Calculated properties

Within PBE, BaCd2As2 in Pnma, #62 is found to have a density of 6.07 g cm⁻³, a decomposition energy (negative if stable) of 38 meV per atom, a cohesive energy of 2.48 eV per atom and a DOS at EF of 0.003 per eV per atom.
V3CN in C2/m, #12 was studied in r²SCAN, where its density equals 5.98 g cm⁻³, its decomposition energy (negative if stable) equals 38 meV per atom, its cohesive energy equals 6.17 eV per atom and its DOS at EF equals 0.57 per eV per atom.
NdMg5Cu2 in Cmcm was studied in r²SCAN, where its density equals 3.85 g cm⁻³, its decomposition energy (negative if stable) equals 71 meV per atom and its DOS at EF equals 0.46 per eV per atom.
Cs2TlGaF6 in Fm-3m, #225 was studied in r²SCAN, where its density equals 5.65 g cm⁻³, its decomposition energy (negative if stable) equals -37 meV per atom and its cohesive energy equals 4.00 eV per atom.
ThSn in Cmcm, #63 (no spin) was studied in r²SCAN, where its density equals 9.60 g cm⁻³, its cohesive energy equals 5.23 eV per atom and its DOS at EF equals 0.525 per eV per atom.
Within r²SCAN, NiPt2Al3 in P-3m1, #164 is found to have a density of 10.76 g cm⁻³, a decomposition energy (negative if stable) of 69 meV per atom, a cohesive energy of 5.36 eV per atom and a DOS at EF of 0.36 per eV per atom.
Within r²SCAN, LaYSi4 in I-4m2, #119 is found to have a density of 4.58 g cm⁻³, a decomposition energy (negative if stable) of 45 meV per atom, a cohesive energy of 5.08 eV per atom and a DOS at EF of 0.46 per eV per atom.
BaSn2S5 in P1 was studied in r²SCAN+rVV10, where its density equals 4.03 g cm⁻³ and its cohesive energy equals 4.01 eV per atom. Experiment gives BaSn2S5 (orthorhombic) a density of 4.407 g/cm³ (single crystal, X-ray diffraction).